Simulation summary

Q: What does r2SCAN meta-GGA give for wurtzite AlN doped with 16.7% In on the cation sites, with the dopants aligned in continuous columns along the c axis (stress-free, Al40In8N48 cell) (remark: the same calculation in r2SCAN+rVV10 missed its lab check)?
A: The thickness coupling coefficient kt² is 5.8 %.